Task: estimate the HSE06 on r²SCAN geometries result for an O atom (neighbours Zn at 1.94 Å (which has 4 O), Zn at 2.07 Å (5 O), Zn at 2.15 Å (5 O), In at 2.19 Å (5 O); 2.54 Å from the defect) at interstitial H (charge 0; as H on metal; nearest metals Zn at 1.8 Å, Zn at 1.8 Å, Zn at 1.8 Å, In at 2.9 Å and Zn at 3.3 Å) in amorphous indium gallium zinc oxide with an atomic ratio of In:Ga:Zn = 5:1:6 (remark: a learned potential made the glass; the structure isn't a minimum in HSE06; this form is never the stable one in HSE06).
Answer: s contribution to the local spin moment in the PAW sphere 0.005 electrons and p-orbital spin population in the atom's PAW sphere 0.138 electrons